First-principles data

WSe2, indium-on-tungsten substitution in a sheet, 1 in 12 by r2SCAN => a 3.368 Å, geometric thickness (center to center of the outermost atoms) 3.352 Å, avg. dopant–NN distance (6 neighbors) 2.710 Å, relative variation of the area per atom 3.238 %
Sc6InAl5 [C2/m, No. 12], cadmium-on-aluminum substitution (site 3 of 3), 1 in 10 by SCAN (remark: doubtful: it includes the strain energy of another functional's geometry) => ΔE_sub 0.12 eV
SrCo2GeP [I4mm, No. 107], neutral phosphorus-on-cobalt antisite defect, 25-atom cell, from the pure elements by r2SCAN => E_f 1.91 eV
HgGa4P4Se [R3m] by PBEsol => hole effective mass (harmonic mean over directions) 0.237 m_0, isotropic shear modulus μ (Hill approximation) 40.40 GPa, Young's modulus (Voigt–Reuss–Hill average) 103.2 GPa, elastic stiffness constant C11 136.5 GPa, elastic stiffness constant C12 44.62 GPa
FrHPo(010) surface [Amm2, No. 38], 6.2 Å film by HSE06 => surface energy 0.14 J/m2
MgV5Ru6 [Immm, No. 71] by HSE06 => DOS near E_F (about ±0.4 eV) 0.793 states/eV per atom
In3N2P [P1], neutral In interstitial, 24-atom cell, from the pure elements by rev-vdW-DF2 (remark: doubtful: it includes the strain energy of another functional's geometry) => E_f 3.52 eV
RuNi2Cu [P-6m2], (11-20) surface, 7.7 Å film by r2SCAN => calculated E_g 0.00 eV
Nb2Pt2S4TeSe3 [P1] by r²SCAN+D3(BJ) => heat of formation -0.69 eV atom⁻¹
Ti5Sb3(101) surface [I4/mcm, No. 140], 9.6 Å film by HSE06 => calculated E_g 0.00 eV
RuIr8, slab model of the (110) surface, about 12 Å thick ({100} on the underlying cubic axes), with Au for the outermost Ir by HSE06 => DOS near E_F (about ±0.2 eV) 0.750 states/eV per atom
Ti2InN [R3m, No. 160], carbon-on-nitrogen substitution, 1 in 7 by HSE06 => ΔE_sub 1.21 eV
InGa4AlP4Sb2 [Cm] by SOGGA => calculated E_g 0.00 eV
Au4Si, slab model of the (110) surface, about 8 Å thick, with Cu for the outermost Au by PBEsol => ionization energy 4.93 eV
Rh3Ga [Pm-3m], (311) surface, 11.4 Å film by PBEsol => surface energy 2.18 J/m2
CaZnAl [Imm2, No. 44] by PBEsol => DOS near E_F (about ±0.2 eV) 0.431 states/eV per atom, isotropic shear modulus μ (Hill approximation) 38.14 GPa, Young's modulus (Voigt–Reuss–Hill average) 92.51 GPa, Poisson's ratio (Hill) 0.213, longitudinal acoustic velocity (polycrystalline average) 5.474 km/s, polycrystalline transverse sound velocity 3.306 km/s